Computed values

PbO (lead(II) oxide) (space group P4/nmm) | r2SCAN | E<sub>coh</sub>: 4.08 eV/atom; vs measured: cohesive energy 3.4214 eV per atom (red, 0 K)
LaB<sub>4</sub> (lanthanum tetraboride) (space group P4/mbm) | r2SCAN | E<sub>coh</sub>: 6.36 eV/atom
lutetium germanide (Lu<sub>5</sub>Ge<sub>3</sub>) (space group P6<sub>3</sub>/mcm) | r2SCAN | E<sub>coh</sub>: 5.03 eV/atom
matlockite-type barium fluorochloride (space group P4/nmm) | r2SCAN | E<sub>coh</sub>: 5.02 eV/atom
clinopyroxene calcium magnesium metasilicate | r²SCAN+rVV10 | E<sub>coh</sub>: 6.32 eV/atom
lithium copper titanium sulfide (LiCu<sub>3</sub>TiS<sub>4</sub>) (space group P-43m) | r²SCAN+rVV10 | E<sub>coh</sub>: 4.43 eV/atom
delafossite CuAlO2 (space group R-3m) | r2SCAN | E<sub>coh</sub>: 5.58 eV/atom
L12 LuPd<sub>3</sub>, r2SCAN-optimized structure | RPA | E<sub>coh</sub>: 4.61 eV/atom
Cs<sub>2</sub>CdGe<sub>3</sub>S<sub>8</sub> (space group P2<sub>1</sub>2<sub>1</sub>2<sub>1</sub>) | r2SCAN | E<sub>coh</sub>: 3.51 eV/atom
intermetallic Zr<sub>5</sub>Pb<sub>3</sub> (space group P6<sub>3</sub>/mcm) | r2SCAN | E<sub>coh</sub>: 4.99 eV/atom
CoSn-type RhPb | r2SCAN | E<sub>coh</sub>: 4.25 eV/atom
EuMnO<sub>3</sub> (europium manganite) (space group Pnma) | r2SCAN | E<sub>coh</sub>: 5.55 eV/atom
chalcopyrite zinc tin arsenide | r2SCAN | E<sub>coh</sub>: 2.86 eV/atom
Heusler Co<sub>2</sub>FeGe (space group Fm-3m) | r2SCAN | E<sub>coh</sub>: 4.70 eV/atom
CsCl-type ScIr | r2SCAN | E<sub>coh</sub>: 6.70 eV/atom
CuAl<sub>2</sub>O<sub>4</sub> (copper aluminate) (space group Fd-3m), r2SCAN-optimized structure | RPA | E<sub>coh</sub>: 5.38 eV/atom
Bi<sub>2</sub>I<sub>4</sub>O<sub>13</sub> (space group P2<sub>1</sub>2<sub>1</sub>2<sub>1</sub>) | r²SCAN+rVV10 | E<sub>coh</sub>: 3.20 eV/atom
Tl<sub>2</sub>O<sub>3</sub> (thallium(III) oxide) (space group Ia-3) | r2SCAN | E<sub>coh</sub>: 3.29 eV/atom; vs measured: cohesive energy 3.12 eV per atom (heats of formation)
A15 trimolybdenum silicide (space group Pm-3n) | r²SCAN+rVV10 | E<sub>coh</sub>: 6.04 eV/atom
SnP2S6 (space group R3) | r2SCAN | E<sub>coh</sub>: 3.45 eV/atom
RhSi (rhodium silicide) (space group P2<sub>1</sub>/c) | r2SCAN | E<sub>coh</sub>: 5.86 eV/atom
spinel CdSc<sub>2</sub>S<sub>4</sub> | r2SCAN | E<sub>coh</sub>: 4.80 eV/atom